S2Sb2SnTe2, two-dimensional crystal, +0.5% equibiaxial in-plane strain / PET-OMAD-S (machine-learned potential) / energy relative to the unstrained cell: 0.170 meV/atom / mean in-plane stress, positive in tension: 0.260 N/m
Ga4SSe3, two-dimensional crystal, +1% equibiaxial in-plane strain / PBEsol / energy relative to the unstrained cell: 1.479 meV/atom / mean in-plane stress, positive in tension: 0.933 N/m
NaCdSb [Pnma], -2.4% biaxial strain in the (100) plane / SevenNet-0 (machine-learned potential) / energy relative to the unstrained cell: 4.638 meV/atom / mean in-plane stress, positive in tension: -1.133 GPa
sodium oxide (Na2O) [#225], uniaxial [111] strain of +1.2% / PET-OMat-S+D3(BJ) (machine-learned potential) / energy relative to the unstrained cell: 0.402 meV/atom / uniaxial stress, positive in tension: 0.786 GPa
GeO4Si [#82], +0.75% (001) biaxial strain / LDA / energy relative to the unstrained cell: 0.164 meV/atom / mean in-plane stress, positive in tension: 0.258 GPa
MgO2Zn [#156], +1.5% (0001) biaxial strain / MACE-MPA-0 (machine-learned potential) / energy relative to the unstrained cell: 3.344 meV/atom / mean in-plane stress, positive in tension: 2.822 GPa
IrCo [P63/mmc], +1.2% biaxial strain in the (0001) plane / PET-OMat-S (machine-learned potential) (remark: not the ground state) / energy relative to the unstrained cell: 5.801 meV/atom / mean in-plane stress, positive in tension: 5.886 GPa
Ti2TaNbB8 [Pmmm], -1.5% biaxial strain in the (100) plane / PET-OMat-S (machine-learned potential) / energy relative to the unstrained cell: 8.293 meV/atom / mean in-plane stress, positive in tension: -10.05 GPa
diamond (carbon), +3% (110) biaxial strain / AIREBO (force field) / energy relative to the unstrained cell: 39.03 meV/atom / mean in-plane stress, positive in tension: 34.14 GPa
Fe3Co2Ni [Cmmm], -1.5% uniaxial strain along [100] / PET-OMat-S (machine-learned potential) / energy relative to the unstrained cell: 1.102 meV/atom / uniaxial stress, positive in tension: -2.042 GPa
HfO8Ti3 [#10], -2.4% (001) biaxial strain / GFN1-xTB (tight binding) / energy relative to the unstrained cell: 8.224 meV/atom / mean in-plane stress, positive in tension: -5.612 GPa
GeSi [#8], uniaxial [010] strain of +0.8% / SevenNet-0 (machine-learned potential) / energy relative to the unstrained cell: 0.359 meV/atom / uniaxial stress, positive in tension: 0.667 GPa
Al5Co4Ni [#83], -1.2% (001) biaxial strain / MEAM (force field) / energy relative to the unstrained cell: 2.731 meV/atom / mean in-plane stress, positive in tension: -3.203 GPa
BaNi2AsSb [I4mm], +4.5% uniaxial strain along [001] / MACE-MPA-0 (machine-learned potential) / energy relative to the unstrained cell: 5.596 meV/atom / uniaxial stress, positive in tension: 1.708 GPa
BaCuF4 [#36], +3% biaxial strain parallel to (001), zero out-of-plane strain / PBE (remark: doubtful) / energy relative to the unstrained cell: 7.915 meV/atom
GeSiW [#107], +3.38% shear deformation between [100] and [001] / CHGNet 0.3.0 (machine-learned potential) / energy relative to the unstrained cell: 1.764 meV/atom / shear stress: 1.264 GPa